Computed values

- monoclinic gallium(III) oxide, gallium-site calcium next to gallium-site hafnium, charge +1, spin 1/2, on the Ga site with 6 O at a mean 2.00 Å and the Ga site with 6 O at a mean 2.00 Å, about C1 symmetry, nucleus: Ca with 6 O at 2.15 to 2.31 Å, part of the defect, 2.29 Å from the atom with the most spin: PBEsol on HSE06 geometries ⁴³Ca quadrupolar coupling constant CQ -2.91 MHz, Voronoi spin population of the atom -0.002 electrons
- SiO₂(101) (α-cristobalite, 4.9 single silanols/nm²), band of the antisymmetric C-H stretch of CH2 bonded to C and Ru (2 modes per cell) at the reacting site after the step O-H* + Ru(EtCp)(dmpd) → O-Ru(dmpd)* + EtCpH (dmpd = 2,4-dimethylpentadienyl), A_cell = 1.6 nm²: DFT-PBEsol (remark: not checked against measurements; the product may have lower forms; rough, from few k-points) in-plane infrared intensity Ix + Iy per cell 17 km/mol